{"formula": "interface between Pt3Sn and SiGe (100)", "xc": "DFT-r2SCAN", "interface energy per unit area [J m⁻²]": -0.74}
{"formula": "interface between Gd3Si5 and Si (111), with interfacial Bi", "xc": "DFT-r2SCAN", "interface energy per unit area [J m⁻²]": 0.71}
{"formula": "interface between LaGe and Si (100)", "xc": "DFT-r2SCAN", "interface energy per unit area [J m⁻²]": 0.28}
{"formula": "interface between TaCo2Ga and ZnO (000-1)", "xc": "DFT-r2SCAN", "interface energy per unit area [J m⁻²]": 0.67}